Computed values

orthorhombic MgPt2 (Pnma) by GGA-PBEsol → bulk modulus 180 GPa